Relaxed structures from a DFT study of (CH3)3CNH2 adsorbed on Ru(0001) precovered with 1.9 chd per nm²

They can include metastable forms and reference structures, such as a clean host or a free molecule. Learned potentials proposed many of the starting structures, and made any amorphous part.

A slab (C22H35NRu100), relaxed in rev-vdW-DF2 with the first 50 atoms held:
158
Lattice="13.5531 0 0 -6.7765 11.7373 0 0 0 25" pbc="T T F"
Ru 0 1.565 6
Ru 2.711 1.565 6
Ru 5.421 1.565 6
Ru 8.132 1.565 6
Ru 10.842 1.565 6
Ru -1.355 3.912 6
Ru 1.355 3.912 6
Ru 4.066 3.912 6
Ru 6.777 3.912 6
Ru 9.487 3.912 6
Ru -2.711 6.26 6
Ru 0 6.26 6
Ru 2.711 6.26 6
Ru 5.421 6.26 6
Ru 8.132 6.26 6
Ru -4.066 8.607 6
Ru -1.355 8.607 6
Ru 1.355 8.607 6
Ru 4.066 8.607 6
Ru 6.776 8.607 6
Ru -5.421 10.955 6
Ru -2.711 10.955 6
Ru 0 10.955 6
Ru 2.711 10.955 6
Ru 5.421 10.955 6
Ru 1.355 0.782 8.138
Ru 4.066 0.782 8.138
Ru 6.777 0.782 8.138
Ru 9.487 0.782 8.138
Ru 12.198 0.782 8.138
Ru 0 3.13 8.138
Ru 2.711 3.13 8.138
Ru 5.421 3.13 8.138
Ru 8.132 3.13 8.138
Ru 10.843 3.13 8.138
Ru -1.355 5.477 8.138
Ru 1.355 5.477 8.138
Ru 4.066 5.477 8.138
Ru 6.777 5.477 8.138
Ru 9.487 5.477 8.138
Ru -2.711 7.825 8.138
Ru 0 7.825 8.138
Ru 2.711 7.825 8.138
Ru 5.421 7.825 8.138
Ru 8.132 7.825 8.138
Ru -4.066 10.172 8.138
Ru -1.355 10.172 8.138
Ru 1.355 10.172 8.138
Ru 4.066 10.172 8.138
Ru 6.777 10.172 8.138
Ru 4.062 3.917 10.24
Ru -0.004 1.556 10.29
Ru 2.716 1.558 10.284
Ru 5.412 1.562 10.287
Ru 8.137 1.557 10.294
Ru 10.852 1.568 10.271
Ru -1.364 3.91 10.264
Ru 1.352 3.909 10.271
Ru 6.771 3.912 10.265
Ru 9.492 3.909 10.26
Ru -2.712 6.259 10.272
Ru 0.003 6.27 10.27
Ru 2.704 6.257 10.277
Ru 5.422 6.26 10.278
Ru 8.123 6.27 10.266
Ru -4.08 8.612 10.283
Ru -1.343 8.612 10.285
Ru 1.353 8.615 10.262
Ru 4.062 8.604 10.295
Ru 6.776 8.612 10.263
Ru -5.428 10.959 10.254
Ru -2.711 10.96 10.276
Ru 0.003 10.956 10.257
Ru 2.711 10.978 10.286
Ru 5.422 10.957 10.252
Ru 1.362 0.791 12.329
Ru 6.774 0.792 12.329
Ru 0.041 3.108 12.316
Ru 2.723 3.122 12.315
Ru 5.399 3.129 12.313
Ru 8.071 3.127 12.306
Ru 4.063 5.454 12.315
Ru 2.713 7.823 12.332
Ru 5.41 7.822 12.332
Ru -2.712 7.88 12.309
Ru -4.083 10.184 12.324
Ru -1.336 10.184 12.328
Ru 1.328 10.177 12.327
Ru 4.069 10.16 12.33
Ru 6.806 10.177 12.32
Ru 4.067 0.772 12.431
Ru 10.818 3.157 12.353
Ru -1.345 5.491 12.361
Ru 1.387 5.459 12.409
Ru 6.739 5.463 12.407
Ru 9.469 5.504 12.358
Ru -0.042 7.854 12.395
Ru 8.17 7.851 12.389
Ru 9.452 0.817 12.454
Ru 12.249 0.763 12.479
H 4.036 9.886 14.23
C 10.413 1.787 14.347
C -0.849 5.888 14.437
C 8.989 5.918 14.436
H 2.456 7.683 14.408
H 5.656 7.66 14.397
C 11.807 1.369 14.518
H 10.201 2.869 14.505
C 0.35 5.07 14.483
C 7.803 5.08 14.48
C -0.593 7.36 14.458
C 8.709 7.387 14.458
C 9.35 0.844 14.624
C 1.662 5.629 14.593
C 6.482 5.621 14.59
C 5.35 11.714 14.584
N 4.08 1.027 14.669
H 0.232 3.995 14.693
H 7.937 4.007 14.693
H -3.93 7.949 14.724
H -1.515 7.909 14.724
H 3.257 1.639 14.766
H 4.898 1.648 14.757
H -1.452 10.322 14.762
H -3.979 10.356 14.79
H 8.388 1.281 14.918
H -1.033 2.11 14.889
H 2.451 4.921 14.87
H 5.704 4.901 14.87
H 6.355 11.47 14.942
H -1.706 5.498 15.007
H 9.852 5.545 15.009
C 4.277 10.716 14.983
C 1.85 7.04 15.119
C 6.271 7.029 15.111
C 0.532 7.752 15.423
C 7.576 7.766 15.417
H 0.681 8.844 15.424
H 7.408 8.855 15.412
H 2.15 10.606 15.383
C 2.959 11.355 15.425
C -3.947 10.929 15.737
C -1.439 10.91 15.701
H -0.518 11.517 15.698
C 4.092 0.044 15.806
H 4.679 10.081 15.795
H -4.855 11.552 15.78
H 2.491 7.009 16.021
H 5.627 6.992 16.011
H 0.214 7.465 16.449
H 7.895 7.489 16.446
H -1.393 10.205 16.545
H 3.06 11.659 16.488
H -3.971 10.213 16.573
C 4.118 0.845 17.117
H 3.232 1.494 17.198
H 5.018 1.478 17.172
H 4.124 0.167 17.984

A slab (C22H35NRu100), relaxed in rev-vdW-DF2 with the first 50 atoms held:
158
Lattice="13.5531 0 0 -6.7765 11.7373 0 0 0 25" pbc="T T F"
Ru 0 1.565 6
Ru 2.711 1.565 6
Ru 5.421 1.565 6
Ru 8.132 1.565 6
Ru 10.842 1.565 6
Ru -1.355 3.912 6
Ru 1.355 3.912 6
Ru 4.066 3.912 6
Ru 6.777 3.912 6
Ru 9.487 3.912 6
Ru -2.711 6.26 6
Ru 0 6.26 6
Ru 2.711 6.26 6
Ru 5.421 6.26 6
Ru 8.132 6.26 6
Ru -4.066 8.607 6
Ru -1.355 8.607 6
Ru 1.355 8.607 6
Ru 4.066 8.607 6
Ru 6.776 8.607 6
Ru -5.421 10.955 6
Ru -2.711 10.955 6
Ru 0 10.955 6
Ru 2.711 10.955 6
Ru 5.421 10.955 6
Ru 1.355 0.782 8.138
Ru 4.066 0.782 8.138
Ru 6.777 0.782 8.138
Ru 9.487 0.782 8.138
Ru 12.198 0.782 8.138
Ru 0 3.13 8.138
Ru 2.711 3.13 8.138
Ru 5.421 3.13 8.138
Ru 8.132 3.13 8.138
Ru 10.843 3.13 8.138
Ru -1.355 5.477 8.138
Ru 1.355 5.477 8.138
Ru 4.066 5.477 8.138
Ru 6.777 5.477 8.138
Ru 9.487 5.477 8.138
Ru -2.711 7.825 8.138
Ru 0 7.825 8.138
Ru 2.711 7.825 8.138
Ru 5.421 7.825 8.138
Ru 8.132 7.825 8.138
Ru -4.066 10.172 8.138
Ru -1.355 10.172 8.138
Ru 1.355 10.172 8.138
Ru 4.066 10.172 8.138
Ru 6.777 10.172 8.138
Ru 4.065 3.919 10.24
Ru 2.714 6.261 10.248
Ru -5.423 10.959 10.249
Ru -0.002 1.56 10.286
Ru 2.72 1.56 10.285
Ru 5.418 1.56 10.278
Ru 8.138 1.559 10.29
Ru 10.83 1.577 10.266
Ru -1.366 3.918 10.265
Ru 1.363 3.925 10.268
Ru 6.787 3.908 10.26
Ru 9.485 3.92 10.272
Ru -2.713 6.265 10.27
Ru 0.008 6.253 10.262
Ru 5.433 6.258 10.28
Ru 8.13 6.258 10.279
Ru -4.06 8.618 10.273
Ru -1.349 8.601 10.289
Ru 1.337 8.607 10.286
Ru 4.076 8.606 10.284
Ru 6.767 8.614 10.281
Ru -2.712 10.958 10.28
Ru 0.003 10.961 10.259
Ru 2.703 10.956 10.253
Ru 5.42 10.981 10.28
Ru 1.361 0.789 12.324
Ru 6.771 0.786 12.327
Ru 0.058 3.13 12.298
Ru 2.72 3.127 12.313
Ru 5.391 3.132 12.302
Ru 8.085 3.126 12.335
Ru 10.882 3.156 12.333
Ru -1.362 5.467 12.337
Ru 4.071 5.464 12.314
Ru 2.733 7.822 12.316
Ru 5.412 7.835 12.321
Ru -2.729 7.868 12.309
Ru 8.11 7.873 12.343
Ru -4.076 10.188 12.321
Ru -1.348 10.177 12.323
Ru 1.325 10.194 12.32
Ru 4.072 10.159 12.324
Ru 6.786 10.188 12.322
Ru 4.079 0.774 12.43
Ru 6.745 5.465 12.43
Ru -0.037 7.832 12.447
Ru 9.45 0.769 12.491
Ru 12.241 0.827 12.459
Ru 1.411 5.443 12.482
Ru 9.504 5.536 12.456
H 2.891 7.966 14.246
H 7.958 8.269 14.178
H 4.137 9.857 14.212
C -0.375 6.41 14.322
C 11.373 1.747 14.374
C 7.806 4.584 14.384
C 9.968 1.355 14.526
H 11.615 2.814 14.541
H 7.641 3.495 14.53
C 9.163 5.083 14.543
C 0.699 5.438 14.521
H -1.408 6.013 14.457
C 9.385 6.499 14.537
C 12.419 0.781 14.623
C 6.678 5.46 14.599
C 2.052 5.896 14.59
C -0.144 7.809 14.617
C 2.847 11.704 14.585
N 3.97 1.064 14.67
H 3.018 1.457 14.727
H 4.603 1.873 14.754
H -3.37 10.129 14.821
H -0.162 1.197 14.912
H 9.275 2.098 14.927
H 0.43 4.436 14.869
H 9.929 4.404 14.927
H 5.745 4.961 14.889
H 2.788 5.165 14.938
H -3.189 6.834 14.895
C 8.25 7.432 14.92
H -1.03 8.385 14.912
H -0.925 10.856 14.866
C 2.329 7.331 15.007
C 3.908 10.686 14.97
H 1.845 11.481 14.964
H 6.116 7.43 15.285
H 6.036 10.516 15.328
C 6.968 6.73 15.368
C 5.246 11.285 15.404
C 1.084 8.103 15.452
H 1.291 9.186 15.453
H 8.619 8.096 15.723
C -3.555 10.713 15.744
H -4.602 11.059 15.72
C 4.194 0.147 15.837
H 3.08 7.321 15.82
H 3.502 10.055 15.784
C -1.137 11.396 15.807
H 6.345 0.505 15.865
H 7.07 6.47 16.443
H 0.861 7.821 16.503
H 5.174 11.567 16.476
H -3.426 10.046 16.611
H -0.944 10.722 16.657
C 3.934 0.948 17.122
H 2.898 1.32 17.148
H 4.615 1.811 17.191
H 4.092 0.317 18.01

A slab (C22H35NRu100), relaxed in rev-vdW-DF2 with the first 50 atoms held:
158
Lattice="13.5531 0 0 -6.7765 11.7373 0 0 0 25" pbc="T T F"
Ru 0 1.565 6
Ru 2.711 1.565 6
Ru 5.421 1.565 6
Ru 8.132 1.565 6
Ru 10.842 1.565 6
Ru -1.355 3.912 6
Ru 1.355 3.912 6
Ru 4.066 3.912 6
Ru 6.777 3.912 6
Ru 9.487 3.912 6
Ru -2.711 6.26 6
Ru 0 6.26 6
Ru 2.711 6.26 6
Ru 5.421 6.26 6
Ru 8.132 6.26 6
Ru -4.066 8.607 6
Ru -1.355 8.607 6
Ru 1.355 8.607 6
Ru 4.066 8.607 6
Ru 6.776 8.607 6
Ru -5.421 10.955 6
Ru -2.711 10.955 6
Ru 0 10.955 6
Ru 2.711 10.955 6
Ru 5.421 10.955 6
Ru 1.355 0.782 8.138
Ru 4.066 0.782 8.138
Ru 6.777 0.782 8.138
Ru 9.487 0.782 8.138
Ru 12.198 0.782 8.138
Ru 0 3.13 8.138
Ru 2.711 3.13 8.138
Ru 5.421 3.13 8.138
Ru 8.132 3.13 8.138
Ru 10.843 3.13 8.138
Ru -1.355 5.477 8.138
Ru 1.355 5.477 8.138
Ru 4.066 5.477 8.138
Ru 6.777 5.477 8.138
Ru 9.487 5.477 8.138
Ru -2.711 7.825 8.138
Ru 0 7.825 8.138
Ru 2.711 7.825 8.138
Ru 5.421 7.825 8.138
Ru 8.132 7.825 8.138
Ru -4.066 10.172 8.138
Ru -1.355 10.172 8.138
Ru 1.355 10.172 8.138
Ru 4.066 10.172 8.138
Ru 6.777 10.172 8.138
Ru 1.351 3.912 10.244
Ru 0.018 1.551 10.288
Ru 2.703 1.561 10.282
Ru 5.433 1.568 10.274
Ru 8.131 1.565 10.251
Ru 10.843 1.573 10.292
Ru -1.352 3.912 10.279
Ru 4.07 3.921 10.285
Ru 6.78 3.908 10.251
Ru 9.482 3.917 10.261
Ru -2.712 6.252 10.263
Ru 0.003 6.259 10.266
Ru 2.719 6.254 10.287
Ru 5.416 6.263 10.276
Ru 8.135 6.26 10.277
Ru -4.064 8.603 10.278
Ru -1.353 8.614 10.255
Ru 1.359 8.617 10.293
Ru 4.068 8.611 10.254
Ru 6.767 8.621 10.291
Ru -5.424 10.94 10.269
Ru 2.694 10.943 10.29
Ru -2.71 10.95 10.274
Ru -0.006 10.966 10.265
Ru 5.412 10.953 10.252
Ru 4.091 0.838 12.304
Ru 9.49 0.8 12.323
Ru 12.187 0.794 12.325
Ru 0.037 3.132 12.321
Ru 2.711 3.129 12.319
Ru 5.422 3.134 12.319
Ru 10.839 3.138 12.329
Ru 8.117 3.156 12.316
Ru 1.368 5.462 12.316
Ru 6.779 5.464 12.321
Ru 0.038 7.774 12.306
Ru 2.703 7.817 12.328
Ru 5.409 7.82 12.328
Ru 8.085 7.806 12.313
Ru -1.368 10.149 12.343
Ru 4.063 10.142 12.321
Ru 1.411 0.787 12.446
Ru -1.325 5.448 12.406
Ru 4.076 5.479 12.429
Ru 9.44 5.508 12.382
Ru -2.729 7.806 12.361
Ru -4.008 10.181 12.354
Ru 6.772 0.842 12.487
Ru 1.343 10.131 12.45
Ru 6.724 10.15 12.492
H 9.684 0.894 14.248
H 12.057 1.012 14.245
C -0.015 10.467 14.333
C -5.014 11.149 14.327
H 10.84 3.462 14.403
C 9.542 6.232 14.447
C -2.886 7.216 14.442
C 6.419 0.143 14.517
C -1.565 6.617 14.48
H -0.842 9.737 14.488
C 7.458 10.185 14.526
H -3.973 10.76 14.457
C 1.539 0.812 14.614
C 7.459 1.12 14.601
C -1.364 5.201 14.586
C 1.335 10.022 14.619
C 6.108 10.658 14.593
N 3.83 5.358 14.667
H 2.898 5.794 14.746
H 8.588 6.736 14.7
H -0.706 7.271 14.699
H 3.669 4.344 14.761
H 6.55 5.291 14.825
H 5.463 7.559 14.77
H 5.41 0.382 14.866
H 2.429 1.39 14.893
H -0.352 4.899 14.88
H 1.436 8.969 14.91
H 7.718 9.188 14.897
C 12.616 0.361 15.002
C 8.858 0.692 15.01
H 7.161 2.109 14.96
H -3.005 8.155 15.007
H 5.37 9.939 14.959
C -2.475 4.312 15.116
C 0.311 1.133 15.436
H 0.108 2.218 15.409
H 8.927 4.371 15.408
C 9.781 5.067 15.415
H 3.23 10.639 15.445
C 2.178 10.967 15.45
C 4.9 7.326 15.696
H 3.943 7.871 15.656
H 11.874 0.36 15.822
H 9.204 1.357 15.825
H 5.868 3.99 15.832
C 6.015 5.081 15.771
C 4.683 5.821 15.813
H -2.121 3.781 16.022
H 9.854 5.486 16.442
H 0.526 0.874 16.494
H 1.829 10.9 16.502
H 6.655 5.397 16.609
H 5.483 7.695 16.555
C 3.936 5.495 17.116
H 3.751 4.412 17.2
H 2.966 6.016 17.153
H 4.526 5.809 17.99

A slab (C22H35NRu100), relaxed in rev-vdW-DF2 with the first 50 atoms held:
158
Lattice="13.5531 0 0 -6.7765 11.7373 0 0 0 25" pbc="T T F"
Ru 0 1.565 6
Ru 2.711 1.565 6
Ru 5.421 1.565 6
Ru 8.132 1.565 6
Ru 10.842 1.565 6
Ru -1.355 3.912 6
Ru 1.355 3.912 6
Ru 4.066 3.912 6
Ru 6.777 3.912 6
Ru 9.487 3.912 6
Ru -2.711 6.26 6
Ru 0 6.26 6
Ru 2.711 6.26 6
Ru 5.421 6.26 6
Ru 8.132 6.26 6
Ru -4.066 8.607 6
Ru -1.355 8.607 6
Ru 1.355 8.607 6
Ru 4.066 8.607 6
Ru 6.776 8.607 6
Ru -5.421 10.955 6
Ru -2.711 10.955 6
Ru 0 10.955 6
Ru 2.711 10.955 6
Ru 5.421 10.955 6
Ru 1.355 0.782 8.138
Ru 4.066 0.782 8.138
Ru 6.777 0.782 8.138
Ru 9.487 0.782 8.138
Ru 12.198 0.782 8.138
Ru 0 3.13 8.138
Ru 2.711 3.13 8.138
Ru 5.421 3.13 8.138
Ru 8.132 3.13 8.138
Ru 10.843 3.13 8.138
Ru -1.355 5.477 8.138
Ru 1.355 5.477 8.138
Ru 4.066 5.477 8.138
Ru 6.777 5.477 8.138
Ru 9.487 5.477 8.138
Ru -2.711 7.825 8.138
Ru 0 7.825 8.138
Ru 2.711 7.825 8.138
Ru 5.421 7.825 8.138
Ru 8.132 7.825 8.138
Ru -4.066 10.172 8.138
Ru -1.355 10.172 8.138
Ru 1.355 10.172 8.138
Ru 4.066 10.172 8.138
Ru 6.777 10.172 8.138
Ru -1.364 3.908 10.249
Ru 4.065 3.917 10.24
Ru 9.497 3.904 10.248
Ru 5.427 10.961 10.248
Ru -0.003 1.564 10.294
Ru 2.717 1.561 10.283
Ru 5.416 1.561 10.283
Ru 8.129 1.566 10.291
Ru 10.846 1.557 10.294
Ru 1.355 3.916 10.268
Ru 6.781 3.914 10.269
Ru -2.712 6.261 10.275
Ru 0.004 6.269 10.27
Ru 2.706 6.254 10.278
Ru 5.425 6.254 10.278
Ru 8.128 6.27 10.269
Ru -4.078 8.613 10.284
Ru -1.342 8.61 10.283
Ru 1.351 8.613 10.26
Ru 4.065 8.612 10.281
Ru 6.779 8.609 10.265
Ru -5.423 10.959 10.265
Ru -2.712 10.96 10.277
Ru -0.001 10.96 10.263
Ru 2.704 10.969 10.265
Ru 1.375 0.81 12.326
Ru 6.761 0.801 12.329
Ru 0.027 3.123 12.32
Ru 2.729 3.126 12.312
Ru 5.405 3.128 12.312
Ru 8.108 3.127 12.322
Ru 10.856 3.183 12.32
Ru 4.068 5.456 12.315
Ru 2.72 7.817 12.322
Ru 5.41 7.813 12.323
Ru -2.711 7.882 12.309
Ru -4.083 10.188 12.326
Ru -1.336 10.184 12.326
Ru 1.309 10.177 12.332
Ru 4.07 10.165 12.335
Ru 6.813 10.184 12.338
Ru 4.069 0.771 12.43
Ru 12.243 0.812 12.434
Ru -1.349 5.49 12.37
Ru 1.389 5.461 12.409
Ru 6.745 5.459 12.41
Ru 9.477 5.496 12.372
Ru -0.039 7.853 12.393
Ru 8.172 7.853 12.393
Ru 9.451 0.778 12.47
H 9.381 1.848 13.893
C -0.852 5.919 14.438
C 8.975 5.934 14.44
H 2.466 7.662 14.387
H 5.662 7.678 14.376
C 4.126 10.508 14.448
C 5.39 11.23 14.39
C 2.899 11.298 14.414
C 0.331 5.078 14.483
C 7.792 5.094 14.486
C -0.573 7.386 14.464
C 8.692 7.401 14.471
C 12.213 0.916 14.606
C 1.653 5.617 14.59
C 6.468 5.629 14.59
H 6.31 10.64 14.575
N 4.097 1.033 14.671
H 0.189 4.007 14.696
H 7.932 4.022 14.697
H -1.487 7.948 14.731
H -3.949 7.966 14.739
H 1.987 10.749 14.695
C 9.688 0.999 14.785
H 4.941 1.618 14.754
H 3.3 1.68 14.763
H -1.495 10.311 14.782
H -4.025 10.39 14.792
H -0.373 1.31 14.939
H 2.431 4.897 14.873
H 5.692 4.909 14.872
H -1.718 5.542 15.003
H 9.841 5.556 15.006
H 4.102 9.539 14.957
C 1.865 7.027 15.111
C 6.253 7.04 15.105
H 11.044 2.636 15.204
C 11.02 1.534 15.307
H 8.833 1.251 15.433
C 0.558 7.755 15.429
C 7.559 7.761 15.437
H 0.722 8.844 15.447
H 7.399 8.85 15.469
C -1.484 10.891 15.725
C -3.992 10.973 15.733
H -0.55 11.477 15.742
C 4.067 0.057 15.812
H -4.886 11.618 15.755
H 2.519 6.993 16.004
H 5.589 7.01 15.99
H 11.079 1.311 16.393
H 0.242 7.458 16.453
H 7.871 7.451 16.458
H -1.471 10.181 16.566
H -4.046 10.267 16.576
C 4.098 0.863 17.12
H 3.227 1.534 17.187
H 5.012 1.475 17.182
H 4.079 0.19 17.99
